1. zinc silicon diphosphide (P-4m2): LC-ωPBE calculated band gap 6.1 eV [experiment: ZnSiP2 (I-42d): band gap = 2.13 eV (77 K, pseudodirect or indirect, weak, E perpendicular to c, possibly defect-related, absorption)]
2. Ir3Cu (P4/mmm): HSE06 (remark: without LO-TO splitting) ω_max(Γ) 239 cm⁻¹
3. double perovskite K2LiAlH6: RPA@r²SCAN heat of formation -0.4 eV/atom
4. IrCu3 (Pm-3m): r2SCAN heat of formation 0.1 eV/atom
5. Ag2In (Cmcm), +1.5% biaxial strain in the (001) plane: LDA D(E) averaged from about 0.2 eV below to about 0.2 eV above EF 0.272 states/eV per atom
6. V4NbB4 (I4/m): r²SCAN+SOC D(E) averaged from about 0.2 eV below to about 0.2 eV above EF 0.471 states/eV per atom
7. LaZn3Al (I4mm): WC average volume per atom 19 Å^3/atom
8. Cu2InGaSe4 (I-4): HSE12s calculated band gap 2.3 eV
9. Zr4InB2Se (P-6m2), fixed Zr4InC2Se cell: PBEsol electrical resistivity at 300 K 44 μΩ·cm
10. barium hexafluoroplatinate(IV) (R-3m): PBEsol lowest zone-centre optic mode frequency (negative when imaginary) -39.18 cm⁻¹
11. ScGe2NbO8 (I-4): PET-MAD-S 1.6+D3(BJ) (machine-learned potential) B0 219 GPa
12. Mg2GaSbN4 (Pmn21): r2SCAN theoretical density 4.789 g/cm3, average nearest-neighbor distance 1.988 Å, unit-cell edge length a 6.550 Å, b-axis length 5.871 Å, cell parameter along the c axis 5.340 Å, average distance between Ga and its 4 nearest neighbours 1.963 Å
13. HfCuSn (P63mc), +2% uniaxial strain along [1-100]: PBEsol average volume per atom 18 Å^3/atom
14. Ca3MgRh4N4 (I-42m): HSE06 heat of formation -0.5 eV/atom
15. Hg3ZnTe4 (Amm2), external pressure of 2 GPa: MS2 average volume per atom 31 Å^3/atom
16. TiRhAg2 (I4/mmm), external pressure of 4.5 GPa: TPSS D(E) averaged from about 0.2 eV below to about 0.2 eV above EF 0.415 states/eV per atom, average vF 4.070 10⁵ m/s